r²SCAN+rVV10 gives the reaction O-H* + Ru(EtCp)2 → O-Ru(EtCp)* + EtCpH (Ru(EtCp)2 = bis(ethylcyclopentadienyl)ruthenium) at a full inhibitor layer of methanesulfonic acid (bound by MeSO3H + OH* → CH3SO3* + H2O; 0.7 per nm²) on methylated amorphous SiO2 (a model of SiOCH), with 2.8 Si-CH3 and 1.4 OH per nm² (1.45 nm² cell) (remark: one patch of a glass that a learned potential made; the slab may have a lower form) a reacting H-C distance at the transition state of 1.35 Å, a reacting Ru-O distance at the transition state of 2.14 Å, a reacting O-H distance at the transition state of 1.26 Å, a reacting Ru-C distance at the transition state (shortest of 5) of 2.16 Å and a reacting Ru-C distance at the transition state (longest of 5) of 3.05 Å.